Calculated properties

We ran DFT-PBEsol on a two-dimensional structure of W2MoS6 and found that its lattice parameter a is 3.145 Å, its cell length b is 16.34 Å, its ⟨dNN⟩ is 2.394 Å and its thickness between the outermost atoms is 3.131 Å.
We ran DFT-PBEsol on cristobalite-type boron arsenate (-3% isotropic strain within the (001) plane) and found that its lattice parameter a is 4.387 Å, its cell parameter along the c axis is 6.989 Å, its density is 3.698 g cm⁻³, its ⟨dNN⟩ is 1.513 Å, its minimum first-shell coordination distance d_min of B is 1.472 Å and its longest B–neighbour distance in the first coordination sphere is 1.472 Å. Experiment gives unstrained BAsO4 (tetragonal, I-4) a = 4.467, c = 6.79 Å and a density of 3.64 g/cm³ (298 K).
When Ga3V3N8 (Pm) (-1.5% uniaxial strain along [001]) is calculated with DFT-PBEsol, the lattice parameter a is 7.721 Å, the cell length b is 3.195 Å, the cell parameter along the c axis is 7.841 Å, the density is 4.550 g cm⁻³, the ⟨dNN⟩ is 1.821 Å and the minimum first-shell coordination distance d_min of Ga is 1.888 Å.
We ran PBE+D3(BJ) on hexagonal ordered GaSe0.5S0.5 (P6_3mc) (-2% axial strain in the [1-100] direction) and found that its lattice parameter a is 3.629 Å, its cell parameter along the c axis is 15.74 Å, its density is 4.575 g cm⁻³, its ⟨dNN⟩ is 2.393 Å, its minimum first-shell coordination distance d_min of Ga is 2.351 Å and its longest Ga–neighbour distance in the first coordination sphere is 2.445 Å.
We ran rev-vdW-DF2 on cubic germanium monosulfide (Fm-3m) and found that its lattice parameter a is 5.411 Å, its density is 4.389 g cm⁻³, its ⟨dNN⟩ is 2.705 Å and its minimum nearest-neighbour distance for Ge is 2.705 Å. When GeS (amorphous) is measured, the density is 3.31 g/cm³ (freshly precipitated powder).
We ran DFT-PBE on Ga3AlO6 (Cm) (-1.6% uniaxial strain along [010]) and found that its lattice parameter a is 12.41 Å, its cell length b is 2.991 Å, its cell parameter along the c axis is 5.836 Å, its density is 5.246 g cm⁻³, its ⟨dNN⟩ is 1.876 Å and its minimum first-shell coordination distance d_min of O is 1.850 Å.
We ran DFT-PBE on Ti4CoSb2 (I4/mcm) and found that its lattice parameter a is 10.34 Å and its cell parameter along the c axis is 4.837 Å.
When orthorhombic YSc6InN8 (Cmmm) (+1.5% isotropic strain within the (001) plane) is calculated with DFT-PBE, the lattice parameter a is 6.589 Å, the cell length b is 9.359 Å, the cell parameter along the c axis is 6.448 Å, the density is 4.890 g cm⁻³, the ⟨dNN⟩ is 2.281 Å and the minimum first-shell coordination distance d_min of Sc is 2.229 Å.
We ran DFT-PBE on IrCuAl6 (P-6m2) (at 2.5 GPa) and found that its lattice parameter a is 4.310 Å, its cell parameter along the c axis is 7.610 Å, its density is 5.664 g cm⁻³, its ⟨dNN⟩ is 2.489 Å, its minimum first-shell coordination distance d_min of Ir is 2.488 Å and its longest Ir–neighbour distance in the first coordination sphere is 2.820 Å.
When cubic thallium lead iodide (Pm-3m) (at a pressure of 2 GPa) is calculated with DFT-PBE, the lattice parameter a is 6.126 Å, the density is 5.724 g cm⁻³, the ⟨dNN⟩ is 3.317 Å, the minimum first-shell coordination distance d_min of I is 3.063 Å, the longest I–neighbour distance in the first coordination sphere is 3.063 Å and the volume change is -9.686 %. Measurements on TlPbI3 (perovskite-like) at ambient pressure find a density of 6.6 g/cm³.
We ran DFT-PBE on orthorhombic ordered InSe0.5S0.5 (Pmn2_1) (at a pressure of 4 GPa) and found that its lattice parameter a is 4.032 Å, its cell length b is 4.241 Å, its cell parameter along the c axis is 10.95 Å, its density is 6.041 g cm⁻³, its ⟨dNN⟩ is 2.580 Å and its minimum first-shell coordination distance d_min of S is 2.532 Å.
We ran PBE+U on tetragonal Pb3VO4F (I4/mcm) and found that its lattice parameter a is 6.932 Å and its cell parameter along the c axis is 11.96 Å.